TM run on niobium tungsten molybdenum sulfide NbW2MoS8 in P1, Bi incorporated on the W sublattice (site 1 of 2), 1 in every 6 substituted (remark: doubtful: it includes the strain energy of another functional's geometry) finished: ΔE_sub = 4.66 eV
GGA-PBEsol run on CdSnAsSb in R3m, Zn incorporated on the Cd sublattice, 1 in every 7 substituted finished: ΔE_sub = -0.15 eV
SevenNet-0 (machine-learned potential) run on Hf2VCN2 in P3m1, Zr incorporated on the Hf sublattice (next to 6 N), 1 in every 8 substituted finished: ΔE_sub = 0.26 eV
r²SCAN run on lanthanum yttrium oxide La3YO6 in R-3, N incorporated on the O sublattice (site 1 of 2), 1 in every 24 substituted finished: ΔE_sub = 5.62 eV
PET-OMAD-S (machine-learned potential) run on 6R-TaS2 in R3m, Cd incorporated on the Ta sublattice (site 2 of 2), 1 in every 8 substituted (remark: doubtful: it includes the strain energy of another functional's geometry) finished: ΔE_sub = 3.94 eV
PET-OMat-S (machine-learned potential) run on Ag3VTe4 in Pmn21, I substituting for Te (site 3 of 3), 1 in 16 finished: ΔE_sub = -0.32 eV
optB88-vdW run on Sc2Ag3 in I4/mmm, Cd substituting for Ag (next to 9 Ag and 5 Sc), 1 in 15 (remark: doubtful: it includes the strain energy of another functional's geometry) finished: ΔE_sub = 0.15 eV
SG4 run on Bi4As2S3 in P-3m1, Ge incorporated on the As sublattice, 1 in every 8 substituted (remark: doubtful: it includes the strain energy of another functional's geometry) finished: ΔE_sub = 1.11 eV
GGA-PBEsol run on USb in Pm-3m, Bi substituting for Sb, 1 in 16 finished: ΔE_sub = 0.65 eV
r²SCAN run on L12 VPd3, Ge incorporated on the Pd sublattice, 1 in every 24 substituted (remark: doubtful) finished: ΔE_sub = -0.52 eV
vdW-DF-cx run on intermetallic Ti2Rh in I4/mmm, Zn incorporated on the Rh sublattice, 1 in every 9 substituted (remark: doubtful: it includes the strain energy of another functional's geometry) finished: ΔE_sub = 1.48 eV
GGA-PBEsol run on VAu6Cu in Pmmm, Ag substituting for Cu, 1 in 4 finished: ΔE_sub = -0.15 eV